polar orthorhombic (Pca21) Hf0.5Zr0.5O2 with Y on 6.25% of the cation sites and compensating vacancies on 1.56% of the O sites, (111) film at 0% biaxial strain, one quasi-random Hf15Zr15Y2O63 cell, uniform polarization reversal with oxygen crossing the cation planes, through Pbcm by DFT-PBEsol (remark: the same calculation in r2SCAN+rVV10 missed its lab check; real films switch at far lower fields) -> intrinsic coercive field from the path's steepest slope (forward) 18.0 MV/cm, intrinsic coercive field from the path's steepest slope (backward) 17.0 MV/cm
Hf0.5Zr0.5O2 (polar orthorhombic Pca2₁) doped with B on 6.25% of the cation sublattice and charge-balanced by vacancies on 1.56% of O sites, stress-free, one quasi-random Hf15Zr15B2O63 cell, uniform polarization reversal with oxygen crossing the cation planes, through Pbcm by DFT-r2SCAN (remark: the same calculation in r2SCAN+rVV10 missed its lab check; real films switch at far lower fields) -> intrinsic coercive field from the path's steepest slope (forward) 32.5 MV/cm, intrinsic coercive field from the path's steepest slope (backward) 20.1 MV/cm
Be-Hf co-doped wurtzite AlN with 4.17% Be and 4.17% Hf on the cation sites, stress-free, one quasi-random Al44Be2Hf2N48 cell, uniform polarization reversal through the layered hexagonal structure by DFT (LDA) (remark: the same calculation in r2SCAN+rVV10 missed its lab check; real films switch at far lower fields) -> intrinsic coercive field from the path's steepest slope (forward) 23.6 MV/cm, intrinsic coercive field from the path's steepest slope (backward) 23.7 MV/cm
polar orthorhombic (Pca21) ZrO2 with Y on 6.25% of the cation sites and compensating vacancies on 1.56% of the O sites, with the dopants filling adjacent cation planes in turn, normal to the polar phase's c axis, stress-free, Zr30Y2O63 cell, uniform polarization reversal with the polar and spacer layers swapping roles by DFT-PBEsol (remark: the same calculation in r2SCAN+rVV10 missed its lab check; real films switch at far lower fields) -> intrinsic coercive field from the path's steepest slope (forward) 6.3 MV/cm, intrinsic coercive field from the path's steepest slope (backward) 5.5 MV/cm
orthorhombic Pca2_1 HfO2:Ce with Ce on 6.25% of cation sites and the dopants put into adjacent cation planes in turn, the planes normal to the polar phase's c axis, stress-free, Hf30Ce2O64 cell, uniform polarization reversal with oxygen crossing the cation planes, through Pbcm by DFT (LDA) (remark: the same calculation in r2SCAN+rVV10 missed its lab check; real films switch at far lower fields) -> intrinsic coercive field from the path's steepest slope (forward) 17.3 MV/cm, intrinsic coercive field from the path's steepest slope (backward) 17.3 MV/cm
polar orthorhombic (space group No. 29) HfO2 co-substituted with La (6.25% of cation sites) and Gd (6.25% of cation sites) plus compensating O-site vacancies (3.12% of O sites), stress-free, one quasi-random Hf28La2Gd2O62 cell, uniform polarization reversal with the polar and spacer layers swapping roles by DFT (LDA) (remark: the same calculation in r2SCAN+rVV10 missed its lab check; includes an atom's hop to another site; real films switch at far lower fields) -> intrinsic coercive field from the path's steepest slope (forward) 11.8 MV/cm, intrinsic coercive field from the path's steepest slope (backward) 6.2 MV/cm
Hf0.5Zr0.5O2 (polar orthorhombic Pca2₁) doped with Fe on 18.8% of the cation sublattice and charge-balanced by vacancies on 4.69% of O sites, stress-free, one quasi-random Hf13Zr13Fe6O61 cell, uniform polarization reversal with the polar and spacer layers swapping roles by r2SCAN+rVV10 (remark: this method missed its lab check; includes an atom's hop to another site; an electronic state is unsure; real films switch at far lower fields) -> intrinsic coercive field from the path's steepest slope (forward) 17.1 MV/cm, intrinsic coercive field from the path's steepest slope (backward) 5.9 MV/cm
polar orthorhombic (Pca21) HfO2 with Sc on 6.25% of the cation sites and compensating vacancies on 1.56% of the O sites, (001) film at -3% biaxial strain, one quasi-random Hf30Sc2O63 cell, uniform polarization reversal with oxygen crossing the cation planes, through Pbcm by r2SCAN+rVV10 (remark: this method missed its lab check; real films switch at far lower fields) -> intrinsic coercive field from the path's steepest slope (forward) 20.3 MV/cm, intrinsic coercive field from the path's steepest slope (backward) 21.1 MV/cm
wurtzite GaN doped with 33.3% Er on the cation sites, stress-free, one quasi-random Ga32Er16N48 cell, uniform polarization reversal through the layered hexagonal structure by DFT (LDA) (remark: the same calculation in r2SCAN+rVV10 missed its lab check; real films switch at far lower fields) -> intrinsic coercive field from the path's steepest slope (forward) 22.0 MV/cm, intrinsic coercive field from the path's steepest slope (backward) 22.2 MV/cm
Pca21-phase HfO2 with calcium on 3.12% of its cation sites, 1.56% of its O sites vacant to compensate and a further 1.56% vacant without compensation, stress-free, one quasi-random Hf31CaO62 cell, uniform polarization reversal with oxygen crossing the cation planes, through Pbcm by DFT (LDA) (remark: the same calculation in r2SCAN+rVV10 missed its lab check; real films switch at far lower fields) -> intrinsic coercive field from the path's steepest slope (forward) 18.5 MV/cm, intrinsic coercive field from the path's steepest slope (backward) 18.8 MV/cm
Ca-Zr co-doped wurtzite GaN with 8.33% Ca and 8.33% Zr on the cation sites, stress-free, one quasi-random Ga40Ca4Zr4N48 cell, uniform polarization reversal through the layered hexagonal structure by DFT (LDA) (remark: the same calculation in r2SCAN+rVV10 missed its lab check; real films switch at far lower fields) -> intrinsic coercive field from the path's steepest slope (forward) 30.1 MV/cm, intrinsic coercive field from the path's steepest slope (backward) 27.4 MV/cm
wurtzite Al0.83Sc0.17N doped with 4.17% In on the cation sites, stress-free, one quasi-random Al38Sc8In2N48 cell, uniform polarization reversal through the layered hexagonal structure by r2SCAN+rVV10 (remark: this method missed its lab check; real films switch at far lower fields) -> intrinsic coercive field from the path's steepest slope (forward) 23.4 MV/cm, intrinsic coercive field from the path's steepest slope (backward) 23.4 MV/cm
polar orthorhombic (Pca21) HfO2 with uncompensated vacancies on 1.56% of the O sites, stress-free, Hf32O63 cell, uniform polarization reversal through the tetragonal structure by DFT-r2SCAN (remark: the same calculation in r2SCAN+rVV10 missed its lab check; real films switch at far lower fields) -> intrinsic coercive field from the path's steepest slope (forward) 19.2 MV/cm, intrinsic coercive field from the path's steepest slope (backward) 18.9 MV/cm
Hf0.5Zr0.5O2 (polar orthorhombic Pca2₁) doped with Dy on 6.25% of the cation sublattice and charge-balanced by vacancies on 1.56% of O sites, stress-free, one quasi-random Hf15Zr15Dy2O63 cell, uniform polarization reversal through the tetragonal structure by DFT-PBEsol (remark: the same calculation in r2SCAN+rVV10 missed its lab check; real films switch at far lower fields) -> intrinsic coercive field from the path's steepest slope (forward) 10.2 MV/cm, intrinsic coercive field from the path's steepest slope (backward) 8.1 MV/cm
Hf0.5Zr0.5O2:(Gd,Ta) in the polar Pca2₁ phase, on 3.12% and 3.12% of cation sites respectively, stress-free, one quasi-random Hf15Zr15GdTaO64 cell, uniform polarization reversal with oxygen crossing the cation planes, through Pbcm by DFT-r2SCAN (remark: the same calculation in r2SCAN+rVV10 missed its lab check; real films switch at far lower fields) -> intrinsic coercive field from the path's steepest slope (forward) 16.8 MV/cm, intrinsic coercive field from the path's steepest slope (backward) 17.1 MV/cm
ZrO2 (polar orthorhombic Pca2₁) doped with Mg on 3.12% of the cation sublattice and charge-balanced by vacancies on 1.56% of O sites, (001) film at -2% biaxial strain, one quasi-random Zr31MgO63 cell, uniform polarization reversal with the polar and spacer layers swapping roles by DFT-PBEsol (remark: the same calculation in r2SCAN+rVV10 missed its lab check; real films switch at far lower fields) -> intrinsic coercive field from the path's steepest slope (forward) 8.4 MV/cm, intrinsic coercive field from the path's steepest slope (backward) 6.6 MV/cm
Mg-Ta co-doped wurtzite AlN with 16.7% Mg and 8.33% Ta on the cation sites, (0001) film at -3% biaxial strain, one quasi-random Al36Mg8Ta4N48 cell, uniform polarization reversal through the layered hexagonal structure by DFT-PBEsol (remark: the same calculation in r2SCAN+rVV10 missed its lab check; real films switch at far lower fields) -> intrinsic coercive field from the path's steepest slope (forward) 41.4 MV/cm, intrinsic coercive field from the path's steepest slope (backward) 40.1 MV/cm
HfO2:(Y,Ta) in the polar Pca2₁ phase, on 12.5% and 12.5% of cation sites respectively, stress-free, one quasi-random Hf24Y4Ta4O64 cell, uniform polarization reversal with the polar and spacer layers swapping roles by DFT-r2SCAN (remark: the same calculation in r2SCAN+rVV10 missed its lab check; another path to the same state is lower; real films switch at far lower fields) -> intrinsic coercive field from the path's steepest slope (forward) 10.9 MV/cm, intrinsic coercive field from the path's steepest slope (backward) 19.0 MV/cm
polar orthorhombic (Pca21) ZrO2 with Co on 3.12% of the cation sites and compensating vacancies on 1.56% of the O sites, stress-free, one quasi-random Zr31CoO63 cell, uniform polarization reversal through the tetragonal structure by r2SCAN+rVV10 (remark: this method missed its lab check; real films switch at far lower fields) -> intrinsic coercive field from the path's steepest slope (forward) 8.5 MV/cm, intrinsic coercive field from the path's steepest slope (backward) 6.9 MV/cm
noncentrosymmetric orthorhombic Pca2₁ polymorph of HfO2, (111) film at +2% biaxial strain, uniform polarization reversal with oxygen crossing the cation planes, through Pbcm by DFT (LDA) (remark: the same calculation in r2SCAN+rVV10 missed its lab check; real films switch at far lower fields) -> intrinsic coercive field from the path's steepest slope (forward) 19.1 MV/cm, intrinsic coercive field from the path's steepest slope (backward) 19.1 MV/cm
polar orthorhombic (space group No. 29) Hf0.5Zr0.5O2 co-substituted with Al (3.12% of cation sites) and Ga (3.12% of cation sites) plus compensating O-site vacancies (1.56% of O sites), stress-free, one quasi-random Hf15Zr15AlGaO63 cell, uniform polarization reversal with the polar and spacer layers swapping roles by DFT-PBEsol (remark: the same calculation in r2SCAN+rVV10 missed its lab check; real films switch at far lower fields) -> intrinsic coercive field from the path's steepest slope (forward) 8.5 MV/cm, intrinsic coercive field from the path's steepest slope (backward) 6.6 MV/cm
HfO2:(In,Ta) in the polar Pca2₁ phase, on 6.25% and 6.25% of cation sites respectively, stress-free, one quasi-random Hf28In2Ta2O64 cell, uniform polarization reversal through the tetragonal structure by r2SCAN+rVV10 (remark: this method missed its lab check; real films switch at far lower fields) -> intrinsic coercive field from the path's steepest slope (forward) 17.9 MV/cm, intrinsic coercive field from the path's steepest slope (backward) 17.9 MV/cm
polar orthorhombic (Pca21) ZrO2 with Gd on 6.25% of the cation sites and compensating vacancies on 1.56% of the O sites, (111) film at 0% biaxial strain, one quasi-random Zr30Gd2O63 cell, uniform polarization reversal with the polar and spacer layers swapping roles by DFT-PBEsol (remark: the same calculation in r2SCAN+rVV10 missed its lab check; real films switch at far lower fields) -> intrinsic coercive field from the path's steepest slope (forward) 5.0 MV/cm, intrinsic coercive field from the path's steepest slope (backward) 4.9 MV/cm
polar orthorhombic (Pca21) Hf0.5Zr0.5O2 with La on 6.25% of the cation sites and compensating vacancies on 1.56% of the O sites, (111) film at +1% biaxial strain, one quasi-random Hf15Zr15La2O63 cell, uniform polarization reversal through the tetragonal structure by r2SCAN+rVV10 (remark: this method missed its lab check; the tetragonal structure is no minimum here, so the path may pass by others; real films switch at far lower fields) -> intrinsic coercive field from the path's steepest slope (forward) 10.1 MV/cm, intrinsic coercive field from the path's steepest slope (backward) 6.5 MV/cm